{"compound": "phosphorus substituted on a Ti site at the CSL interface between C54-type TiSi2(001) and Ru(0001)", "system": "most stable site, one solute atom per 0.79 nm², matched at 1:3 surface cells, rotated by 29.9°, Ru strained by 2% and 1.4%, with a the shortest axis and c the longest", "method": "r2SCAN", "remark": "an idealized interface, with no sites tried inside the Ru", "nearest Ru neighbour distance from the P solute [angstrom]": 2.32, "nearest Si neighbour distance from the P solute [angstrom]": 2.52, "nearest Ti neighbour distance from the P solute [angstrom]": 2.77, "net atomic charge of the P solute (Bader) [e]": -0.48, "Voronoi volume of the P solute [Å^3]": 13.7}